Formula, Case, Functional, Si–N(leaving group) distance [Å]
the intermediate in the aqueous cleavage of the Si-N bond of Si(OSi(OH)3)(OH)2-NHSiH3 (a cluster model of nitride with silica on it) by water (helped by H3PO4), "3 further explicit waters, etchant at 1 mol/L, associative path; at this point: adduct", B3LYP-D4/C-PCM, 1.967